{"formula": "trigonal ordered Ge0.25Si0.75O2", "sg": "P3221", "xc": "HSE06, of the electrons alone, at long wavelengths", "refractive index": 1.548, "birefringence": 0.010}
{"formula": "alpha-strontium aluminate", "xc": "r²SCAN, of the electrons alone, at long wavelengths", "refractive index": 1.659, "birefringence": 0.010, "measured": "refractive index 1.663 (at 589 nm, greatest principal value)"}
{"formula": "triclinic W8MgBa7O32", "sg": "P1", "xc": "B3LYP, of the electrons alone, at long wavelengths", "refractive index": 1.751, "birefringence": 0.009}
{"formula": "monoclinic Y2O4", "sg": "C2/m", "xc": "HSE06, of the electrons alone, at long wavelengths", "refractive index": 1.904, "birefringence": 0.116}